Computed values

According to HSE06, AmO2 (space group Fm-3m) (remark: doubtful) has an electronic density of states near the Fermi level (within about 0.4 eV) of 0.449 states/eV per atom and a spin polarisation near the Fermi level of 100 %.
According to HSE06, Ca2GaRu (space group R3m) has an atomic volume of 28.6 Å^3/atom.
According to r²SCAN+SOC, BaAgCuAs2 (space group P4/nmm) has an electronic density of states near the Fermi level (within about 0.4 eV) of 0.381 states/eV per atom.
According to PBEsol, Au4In4Se7Te (space group Pm) has a theoretical energy band gap of 1.31 eV.
At the PBEsol level, Cl substituting for F in KCuF3 (space group Pm-3m) (16.7% Cl) shows an electronic density of states near the Fermi level (within about 0.4 eV) of 0.312 states/eV per atom.
According to SG4, Zr2InAl (space group Pmmm) has a bulk modulus B0 of 107 GPa.
According to revPBE0, Cd2SSe3Te2Zn4 (space group Cm) has a theoretical energy band gap of 2.54 eV.
At the PBEsol level, the (010) surface of YSbS3 (space group P21/m) (8.1 Å film) shows a surface formation energy of 0.57 J/m2.
According to MACE-MPA-0+D3(BJ) (machine-learned potential), CaOCl (space group C2/m) has an atomic volume of 19.4 Å^3/atom.
According to rev-vdW-DF2, a (11-20)-oriented surface of As2AuLaZn (space group P3m1) (thickness t = 8.6 Å) (remark: doubtful: it includes the strain energy of another functional's geometry) has a surface formation energy of 0.79 J/m2.
At the PET-OMat-S (machine-learned potential) level, Au6Ag2Zn3 (space group C2/m) shows a shear modulus (VRH average) of 20.90 GPa, an E_Hill of 59.00 GPa, a ν (Hill average) of 0.411, a longitudinal wave velocity of the polycrystalline aggregate of 3.138 km s⁻¹, a transverse sound velocity vt of the polycrystalline aggregate of 1.217 km s⁻¹ and a θD from elastic constants of 159.6 K.
According to r²SCAN+rVV10, a substitutional zinc impurity at the titanium site (Zn_Ti) in tetragonal O3SrTi (substituted fraction x = 1/8) has a M_tot per cell of 2 Bohr magnetons and a highest spin moment of any atom of 0.188 Bohr magnetons.
At the vdW-DF-cx level, a (110)-oriented surface of Ca3Ga2Pt4 (space group C2/m) (thickness t = 7.8 Å) shows an E_vac − EF of 3.02 eV.
At the mBEEF level, a substitutional indium impurity at the germanium site (In_Ge) in GeNi5Si (space group P4/mmm) (substituted fraction x = 1/4) (remark: doubtful: it includes the strain energy of another functional's geometry) shows a ΔE_sub of 1.18 eV.
At the LDA level, a neutral cobalt vacancy defect (Vac_Co) in CoGeTe (space group Pbca) (calculated in a cell of 24 atoms) (remark: doubtful) shows a M_tot per cell of 0.005 Bohr magnetons and a highest spin moment of any atom of 0.001 Bohr magnetons.
At the r²SCAN+D3(BJ) level, an atomically thin sheet of HfS2Se2Zr (space group Pm) (1-layer) shows a cleaving energy of 0.34 J/m2.
At the LDA level, a (110)-oriented slab of BiCaCu (~9 Å thick, outermost Ca replaced by Ba) shows an electronic density of states near the Fermi level (within about 0.2 eV) of 0.177 states/eV per atom.
At the r2SCAN level, a neutral Au vacancy (10-fold site) in Au4In2Sb (space group P21/m) (28-atom cell, from the pure elements) shows a defect formation energy of 0.51 eV.
According to vdW-DF2, Ti substituting for Zn (site 3 of 8) in ZnS (space group P3m1) (1 in 24) has a M_tot per cell of 1.974 Bohr magnetons and a highest spin moment of any atom of 1.438 Bohr magnetons.
At the LAK level, Co2HfSi2 (space group I4/mmm) shows an electronic density of states near the Fermi level (within about 0.4 eV) of 0.425 states/eV per atom.
According to r2SCAN, a (11-20)-oriented surface of Au2GaScZn2 (space group P-3m1) (thickness t = 8.9 Å) has a surface formation energy of 1.01 J/m2.
According to r2SCAN, a substitutional iodine impurity at the tellurium site (I_Te) (6-fold site) in O9Te4 (space group R-3) (substituted fraction x = 1/8) has a M_tot per cell of 1 Bohr magnetons and a highest spin moment of any atom of 0.145 Bohr magnetons.
According to r²SCAN+SOC, C2NNbTi2 (space group I4mm) has an electronic density of states near the Fermi level (within about 0.4 eV) of 0.324 states/eV per atom.
At the PET-OMat-S (machine-learned potential) level, Ni substituting for Cu in Ag3Cu (space group P-6m2) (1 in 9) shows a ΔE_sub of 0.28 eV.